Task: estimate the DFT-r2SCAN result for FeB-type MnB in Pnma.
Answer: net magnetic moment μ 1.0 μB per atom
Measurements on it find a saturation moment per atom of 0.96 μB.

Q: What does r2SCAN+U give for Mg3Fe2O7 in Cmc21?
A: The net magnetic moment μ is 0.0 μB per atom.

Task: estimate the r2SCAN+U result for monoclinic cobalt hydroxybromide (Co₂(OH)₃Br) in No. 12.
Answer: net magnetic moment μ 0.3 μB per atom

Q: What does r2SCAN+U give for monoclinic MnCr(PO₄)₂ in No. 11?
A: The net magnetic moment μ is 0.0 μB per atom.

Q: What does DFT-r2SCAN give for hexagonal CePdP in No. 194?
A: The net magnetic moment μ is 0.3 μB per atom.

Q: What does r2SCAN+U give for trigonal KFeMo₂O₈ in No. 164?
A: The net magnetic moment μ is 0.0 μB per atom.

Q: What does r2SCAN+U give for hexagonal Ba₂CrTaO₆ in No. 194?
A: The net magnetic moment μ is 0.0 μB per atom.

Task: estimate the DFT-r2SCAN result for YbRh3B2 in P6/mmm.
Answer: net magnetic moment μ 0.0 μB per atom

Task: estimate the r2SCAN+rVV10 result for AuF2 in Immm.
Answer: net magnetic moment μ 0.0 μB per atom

Task: estimate the r2SCAN+U result for rhombohedral MgCoFe₄O₈ in No. 160.
Answer: net magnetic moment μ 0.5 μB per atom

Task: estimate the DFT-r2SCAN result for trigonal Li₂NbF₆ in No. 162.
Answer: net magnetic moment μ 0.0 μB per atom

Q: What does r2SCAN+U give for triclinic MnSnF₄ in No. 2?
A: The net magnetic moment μ is 0.0 μB per atom.

Q: What does r2SCAN+rVV10 give for rhombohedral SrBiF₆ in No. 166?
A: The net magnetic moment μ is 0.1 μB per atom.

Q: What does DFT-r2SCAN give for monoclinic GdBiO₄ in No. 14?
A: The net magnetic moment μ is 0.0 μB per atom.

Task: estimate the DFT-r2SCAN result for B19 TiAu.
Answer: net magnetic moment μ 0.0 μB per atom

Q: What does r2SCAN+U give for trigonal Ba₂CoPtO₆ in No. 164?
A: The net magnetic moment μ is 0.0 μB per atom.